a film of indium nitride (11-20) [P63mc] on germanium (110) [Fd-3m], lattice match 3 was studied in r2SCAN+rVV10, where its ideal work of separation equals 1.64 J/m², its d_min (film–substrate) equals 1.94 Å and its interface dipole equals -0.105 eV.
a film of tantalum disilicide (0001) [P6422] on Pt3Si (11-1) [C2/m] was studied in r2SCAN+rVV10, where its ideal work of separation equals 3.95 J/m², its d_min (film–substrate) equals 2.31 Å and its work function difference (TaSi2 minus Pt3Si) equals -1.05 eV.
Within r2SCAN+rVV10, Ni(001) on Sc2Si2O7(111) (thortveitite structure) (remark: this method failed a lab check: a work of adhesion's change between two substrates) is found to have an ideal work of separation of 1.39 J/m², a work of adhesion (limited to the metal's work of cohesion) of 1.39 J/m² and a wetting angle θ of 121 degrees.
Within r2SCAN+rVV10, a film of lanthanum rhodate (100) [Pnma] on tin telluride (110) [Fm-3m] is found to have an ideal work of separation of 1.23 J/m², a d_min (film–substrate) of 2.08 Å and an interface dipole of -0.315 eV.
a film of cesium zirconium chloride (111) [Fm-3m] on CaCd2As2 (0001) [P-3m1] was studied in r2SCAN+rVV10, where its ideal work of separation equals 0.318 J/m², its d_min (film–substrate) equals 3.08 Å and its interface dipole equals -0.831 eV.
Within r2SCAN+rVV10, Fm-3m PbSe(100) on I-42d MgSiAs2(101) is found to have an ideal work of separation of 0.682 J/m², a d_min (film–substrate) of 2.50 Å and an interface dipole of -0.345 eV.
P63/mmc PdTe(0001) on P-62m CaAgAs(10-10) was studied in r2SCAN+rVV10 (remark: this method failed a lab check: work of separation), where its ideal work of separation equals 1.94 J/m².
Within r2SCAN+rVV10, a film of rubidium chloride (110) [Fm-3m] on strontium titanate (110) [Pm-3m] is found to have an ideal work of separation of 0.631 J/m², a d_min (film–substrate) of 2.68 Å and an interface dipole of -0.875 eV.
a film of silver (110) [Fm-3m] on aluminum titanate (010) [Cmcm] was studied in r2SCAN+rVV10 (remark: this method failed a lab check: work of separation), where its ideal work of separation equals 0.732 J/m².
a film of SrCuAs (0001) [P63/mmc] on tungsten diselenide (0001) [P63/mmc] was studied in r2SCAN+rVV10, where its ideal work of separation equals 0.596 J/m², its d_min (film–substrate) equals 3.10 Å and its interface dipole equals -2.24 eV.
a film of tin selenide (111) [Cmcm] on molybdenum diselenide (0001) [P63/mmc], lattice match 2 was studied in r2SCAN+rVV10, where its ideal work of separation equals 0.389 J/m² and its d_min (film–substrate) equals 3.23 Å.
Within r2SCAN+rVV10, Ru(0001) on ZrSiO4(101) (zircon structure) (remark: this method failed a lab check: a work of adhesion's change between two substrates) is found to have an ideal work of separation of 1.35 J/m², a work of adhesion (limited to the metal's work of cohesion) of 1.35 J/m² and a wetting angle θ of 126 degrees.